Simulation summary

Crystal & Symmetry & Functional & Calculated band gap [eV] \\
\hline
K2CeNpN4 & P2/m & HSE06 & 2.23 \\
ordered Na$_{1.5}$Li$_{0.5}$ZrS$_{3}$ & No. 12 & HSE06 & 2.55 \\